Simulation summary

ordered CdGe0.5Si0.5As2 (I-4, No. 82), Li-for-Cd substitution, 2c position, (x, y, z) = (0, 0.5, 0.25)
functional: DD-RSH-CAM
trap level E_t − E_v (-/0): 0.02 eV
trap depth E_c − E_t (-/0): 1.08 eV

TeSe2 (R-3m), Al on Te's site
functional: hybrid DFT (HSE06)
remark: further charges may be stable
trap level E_t − E_v (-/0): 0.00 eV
trap depth E_c − E_t (-/0): 0.41 eV

chalcopyrite BeSnAs2, Er-for-Sn substitution, under the most favorable growth conditions for the defect
functional: r2SCAN with HSE06 band edges
E_f(q = +1, E_F = E_VBM): 3.15 eV
E_f(q = 0, E_F = E_VBM): 2.39 eV
E_f(q = -1, E_F = E_VBM): 2.42 eV

tritin tetroxide (P4_2/mbc, No. 135), C-for-O substitution, Wyck. 8h, x/a = 0.1, y/b = 0.62, z/c = 0
functional: hybrid DFT (HSE06)
remark: further charges may be stable
trap level E_t − E_v (-/0): 0.89 eV
trap depth E_c − E_t (-/0): 1.46 eV
trap level E_t − E_v (2-/-): 1.23 eV
trap depth E_c − E_t (2-/-): 1.13 eV